DFT results

K₂CdGeTe₄ (space group I4̄2m, tetragonal) was studied in r2SCAN, where its E_f equals -0.73 eV/atom.

Within SCAN, CdMg₄S₃Te₂ (space group Imm2, orthorhombic) is found to have a conduction-band effective mass of 0.26 m_0.